Calculated properties

Task: estimate the DFT (r2SCAN) result for the (001) surface plane of Eu2PdH4 (Pnma) (outermost layer EuPdH, subsurface H, from the bulk band edges).
Answer: ionization potential 2.45 eV

Task: estimate the DFT (r2SCAN) result for a Li-for-Ga substitution neighboring a P-for-N substitution in wurtzite GaN (remark: Li_Ga–P_N(+4) can rearrange into a lower defect; Li_Ga–P_N(+4) has rearranged away from the named sites; Li_Ga–P_N(+2) can rearrange into a lower defect; Li_Ga–P_N can rearrange into a lower defect).
Answer: transition level above valence band (+4/+2) -0.51 eV

Q: What does DFT (r2SCAN) give for the (001) surface plane of scheelite-type HfSiO4 (I41/a) (outermost layer 2 O, subsurface HfSi, from the bulk band edges)?
A: The ionization potential is 8.05 eV.

Q: What does DFT (r2SCAN) give for a neutral Al vacancy in SrCo2Al9 (P6/mmm) (site 6m at 0.22 0.43 0.5, Al-rich)?
A: The unrelaxed formation energy is 2.58 eV and the change of net moment is 0.0 μB.

Task: estimate the DFT (r2SCAN) result for the (001) surface plane of TiRuSi (Pnma) (outermost layer Ti, subsurface Si).
Answer: outer atoms move out from slab middle (Ti) -0.30 Å

Q: What does DFT (r2SCAN) give for the (011) surface plane of Y8Si11 (Imm2) (outermost layer Y, subsurface Si and, on the other side, outermost layer YSi, subsurface Si)?
A: The mean surface energy is 1.17 J/m² and the mean tensile surface stress averaged over directions is 1.3 N/m.

Task: estimate the r²SCAN with HSE06 band edges result for a Cl-for-O substitution in Lu3AlO6 (Cmc21) (lattice site 4a (0 0.46 0.71), growth environment most favourable for its incorporation).
Answer: formation energy with Fermi level at valence band top (charge +1) -1.62 eV, formation energy with Fermi level at valence band top (charge 0) 3.44 eV and formation energy with Fermi level at valence band top (charge -1) 8.69 eV

Q: What does r²SCAN+rVV10 give for the (001) surface of Sr5Cd2Sb5F (Cmcm) (ending in Sr over Cd)?
A: The work function is 2.27 eV.

Q: What does r²SCAN+rVV10 with HSE06 band edges give for a Li-for-Zn substitution in Zn4Te3Se (P-43m)?
A: The transition level above valence band (0/-1) is 0.08 eV and the transition level below conduction band (0/-1) is 2.00 eV.

Q: What does r²SCAN with HSE06 band edges give for a native Al interstitial in wurtzite AlN (under the most favorable growth conditions for the defect)?
A: The formation energy with Fermi level in mid gap is 5.98 eV.

Q: What does r²SCAN+rVV10 with HSE06 band edges give for K vacancy in K3OI (Pm-3m) (remark: further charges may be stable)?
A: The zero phonon line (electron capture at charge 0) is 1.35 eV, the relaxation energy (electron capture at charge 0) is 0.56 eV, the mean phonon energy (electron capture at charge 0) is 29 meV, the lower bound on the Huang Rhys factor (electron capture at charge 0) is 19.5, the classical barrier to nonradiative capture (electron capture at charge 0) is 0.28 eV and the emission peak if radiative (electron capture at charge 0) is 0.79 eV.

Task: estimate the DFT (r2SCAN) result for the (001) surface plane of YIrSi2 (Immm) (outermost layer a half-occupied layer of Y, subsurface 2 Si).
Answer: work function 2.67 eV